Within r2SCAN+rVV10, non-crystalline Zr-Ti-Bi-O (cation ratio Zr:Ti:Bi = 65:22:13) (remark: a learned potential made the glass) is found to have a harmonic cV at 500 K of 0.514 kJ/(kg K) and a harmonic cV at 600 K of 0.531 kJ/(kg K). amorphous iron-niobium-boron (62 at.% Fe, 12 at.% Nb and 26 at.% B) was studied in r2SCAN meta-GGA (remark: a learned potential made the glass), where its harmonic cV at 500 K equals 0.479 kJ/(kg K) and its harmonic cV at 600 K equals 0.489 kJ/(kg K). silicon calcium oxynitride glass (Ca/(Si+Ca) = 0.47, N/(N+O) = 0.16) was studied in r2SCAN+rVV10 (remark: a learned potential made the glass), where its harmonic cV at 100 K equals 0.278 kJ/(kg K), its harmonic cV at 150 K equals 0.432 kJ/(kg K), its harmonic cV at 200 K equals 0.553 kJ/(kg K), its harmonic cV at 250 K equals 0.648 kJ/(kg K), its harmonic cV at 300 K equals 0.723 kJ/(kg K) and its harmonic cV at 400 K equals 0.830 kJ/(kg K). amorphous In66Mg29Ge5 oxide was studied in r2SCAN+rVV10 (remark: a learned potential made the glass), where its harmonic cV at 500 K equals 0.495 kJ/(kg K) and its harmonic cV at 600 K equals 0.510 kJ/(kg K).